First-principles data

With GGA-PBEsol, we obtain for trigonal Ca-Pd-Au-Cd compound Ca₂PdAu₃Cd₂ (P3m1) a density of states N(E) averaged over approximately E_F ± 0.2 eV of 0.379 states/eV per atom, a G_Hill of 24.70 GPa, an isotropic Young's modulus in the Voigt–Reuss–Hill (VRH) scheme of 67.29 GPa, a C11 of 120.5 GPa, a C12 of 81.24 GPa and a C13 of 54.32 GPa.
With SevenNet-l3i5 (machine-learned potential), we obtain for WCu4 (I4/m) a lowest ω_opt(Γ) (< 0 if imaginary) of 145.5 cm-1.
With PET-OMat-S (machine-learned potential), we obtain for MnCo4Ga3 (P4/mmm) a mean atomic volume of 11.9 A^3/atom.
Calculations on tetragonal GaYH₄F₂ (I4/mmm) with SevenNet-0 (machine-learned potential) yield a C11 of 37.61 GPa, a C12 of 29.45 GPa, a C13 of -4.47 GPa, a C33 of 121.6 GPa and a C44 of -84.86 GPa.